Computed values

DFT-LDA predicts that the tetragonal Ga1 Sb1 (100) surface (space group I-4m2, no. 119) (16.4 Å film) (remark: doubtful: it includes the strain energy of another functional's geometry) has a surface energy of 0.5 J/m2.
When NdMn2Si2 (I4/mmm) is measured, a = 4.015, c = 10.542 Å (ThCr2Si2 type, powder, X-ray diffraction). GGA-PBEsol gives NdMn2Si2 (space group I4/mmm) a lattice constant a of 3.874 Å and a lattice constant c of 10.46 Å.